DFT results

Compound & Space group & Functional & Result \\
\hline
K1 Nb1 Te2 & P6$_3$/mmc & DD-r²SCANH & calculated band-gap energy 1.06 eV \\
La1 N4 Sr1 & C2 & GGA-PBEsol & average DOS within approximately ±0.2 eV of the Fermi level 0.496 states/eV per atom; shear modulus (VRH average) 40.82 GPa; Young's modulus E in the Hill approximation 106.0 GPa; Drude ħω_p (rms average over x, y and z) 4.749 eV; orientationally averaged ρλ figure of merit 11.79 10⁻¹⁶ Ω m²; Poisson's ratio (Voigt–Reuss–Hill average) 0.298 \\
Rh3Sn & P63/mmc & r²SCAN & mass density 11.74 g cm⁻³; mean distance to the closest neighbouring atom 2.744 Å; cell parameter a 5.593 Å; unit-cell edge length c 4.463 Å; average nearest-neighbor distance at the 12-coordinate Rh site 2.772 Å \\
Ga1 Hf1 Zr4 & P4/mmm & r²SCAN & bulk resistivity at room temperature 56.9 μΩ·cm \\